r2SCAN predicts that near-interface W_Zn plus H in an a-HfO2/a-InGaZn4O7 stack (0.3 Å into the amorphous HfO2 from interface 1) (remark: one site in one model; one charge is only metastable; the passivant doesn't stay bonded at the defect; includes a wider rearrangement of the stack; the same calculation in HSE06 missed its lab check) has a +4/+3 CTL referenced to the VBM of amorphous InGaZn4O7 of 2.57 eV.